Simulation summary

r2SCAN meta-GGA run on double perovskite NaLa₂RuO₆, at 600 K finished: cubic anharmonicity of the forces at classical thermal amplitudes as a percentage of the harmonic term = 22, percent of heat-carrying phonon scattering due to four-phonon processes = 12, percentage of κ_lat carried by phonon coherences = 28
r2SCAN+SOC run on tetragonal AgO (remark: The undoped crystal's own electrons and holes change the coefficient by 10 μV/K or more up to 10¹⁹ per cm³ at 300 K, up to 10²⁰ at 600 K and up to 10²¹ at 900 K, and the second set's often at heavier doping and lower temperature too. Those values, of which some even have their sign reversed, hang on the gap, and on giving electrons and holes the same relaxation time. r2SCAN usually makes a gap too narrow. HSE06 gives these bands a gap of 0.89 eV) finished: intrinsic Seebeck coefficient at 300 K with DOS scattering = -9 μV/K, intrinsic Seebeck coefficient at 600 K with DOS scattering = -48 μV/K, intrinsic Seebeck coefficient at 900 K with DOS scattering = -43 μV/K